crystal & space group & system & theory & lateral strain in the [001] direction at 1% elongation [%] & lateral strain in the [001] direction at 2.5% elongation [%] & lateral strain in the [001] direction at 5% elongation [%] & lateral strain in the [001] direction at 7.5% elongation [%] & lateral strain in the [001] direction at 10% elongation [%] & lateral strain in the [001] direction at 12.5% elongation [%] \\
\hline
InP (indium phosphide) & F-43m & tensile axis ∥ [110], all other σ$_{ij}$ = 0 & DFT-r2SCAN & -0.6 & -1.4 & -2.8 & -4.4 & -5.9 & -7.6 \\